First-principles data

r2SCAN predicts that the (100) surface of BaCuBiAs [P4/nmm] (4.4 Å film) (remark: doubtful: it includes the strain energy of another functional's geometry) has a surface energy of 0.50 J/m^2. r2SCAN gives palladium substituting for platinum (next to 8 Pt and 4 Y) in YCrPt₆ [P4/mmm] (1 out of 24) a lattice constant a of 3.992 Å, a c-axis length of 8.054 Å, an average nearest-neighbor distance at the 12-coordinate dopant site of 2.890 Å and a relative variation of the volume per atom of -0.038 %. PBEsol predicts that a (100) film of MnCoSn4 (about 10 Å thick) has a calculated energy gap of 0.00 eV. r2SCAN predicts that the (100) facet of YRu₂Ge₂ [I4/mmm] (t_film = 4.2 Å) has an average nearest-neighbor distance of 2.539 Å, a film thickness measured between the outermost atomic centers of 2.971 Å and a shortest interatomic contact of 2.501 Å. r2SCAN predicts that tin substituting for nickel in SrLaNiO₄ [I4mm] (1 out of 5) has a lattice constant a of 3.851 Å, a c-axis length of 12.60 Å, an average nearest-neighbor distance at the 6-coordinate dopant site of 2.026 Å and a relative variation of the volume per atom of 3.397 %. HSE06 gives a neutral interstitial nitrogen atom in Ba₂ZrFeO₆ [I4/mmm] (calculated in a cell of 30 atoms) an electronic DOS in a window of about ±0.4 eV centered on the Fermi energy of 0.068 states/eV per atom, a spin polarization near the Fermi level of 84.68 %, a net spin magnetization integrated over the cell of 13 Bohr magnetons and a largest atomic spin magnetic moment of 4.083 Bohr magnetons. PBEsol predicts that the (001) surface of CaIrO3 [Pnma] (7.9 Å film) has a surface energy of 1.57 J/m^2. BEEF-vdW gives the (001) facet of K₂MgH₄ [I4/mmm] (t_film = 20.1 Å) a calculated min. direct gap of 2.413 eV.